First-principles data

With r2SCAN meta-GGA, we obtain for RbCuMn3S4 (Cmme) a net spin moment of 0.00 μB/atom.

With DFT (PBE), we obtain for Cu2BeSiS4 (Pmn21) a calculated density of 3.59 g/cc, an E_hull (compound itself excluded from the hull) of 18 meV per atom and an E_coh of 4.04 eV/atom.

With r2SCAN meta-GGA, we obtain for the rubidium potassium sodium arsenide Rb₂KNa₃As₂ (Pn3̄m, no. 224) a V/N of 28.3 A^3/atom.

Calculations on the yttrium magnesium cobalt silicide Y₃Mg₂CoSi₃ (Amm2, no. 38) with r2SCAN meta-GGA yield a bulk elastic modulus of 72 GPa.

Calculations on the sodium iron oxide NaFe₂O₃ (P1̄, no. 2) with r2SCAN meta-GGA yield a maximum magnetic moment on an individual atom of 3.55 Bohr magnetons, a magnetic polarization J of 0.00 T and an energy by which FM order is favored over the best competing order of -56 meV per magnetic atom.

With r2SCAN+rVV10, we obtain for the tantalum tungsten platinum sulfide Ta₁₁W₃Pt₂S₂ (P4mm, no. 99) a ΔEf of -0.42 eV/atom.

Calculations on the lead copper scandium oxide PbCu₂Sc₂O₅ (C2/m, no. 12) with r2SCAN+rVV10 yield a calculated density of 5.69 g/cc and an E_coh of 5.69 eV/atom.

Calculations on MnO₆Ra₂Si (Pmc2₁, no. 26) with r2SCAN+U yield a V/N of 16.1 A^3/atom.

With HSE06 hybrid DFT, we obtain for the cesium protactinium selenide CsPaSe₃ (Cmcm, no. 63) a calculated band gap Eg of 2.05 eV.

Calculations on the thallium chromium chloride TlCrCl₃ (Pnma, no. 62) with r2SCAN+U+rVV10 yield a maximum magnetic moment on an individual atom of 3.46 Bohr magnetons, a magnetic polarization J of 0.38 T and an energy by which FM order is favored over the best competing order of 5 meV per magnetic atom.

With r2SCAN meta-GGA, we obtain for LiV4O5 (I4/m) a maximum magnetic moment on an individual atom of 1.91 Bohr magnetons, a magnetic polarization J of 0.00 T, an abs((N_↑ − N_↓)/(N_↑ + N_↓)) at EF of 0.0 % and an energy by which FM order is favored over the best competing order of -305 meV per magnetic atom.

With r2SCAN+rVV10, we obtain for AsCl₅ (Pmmn, no. 59) a net spin moment of 0.00 μB/atom.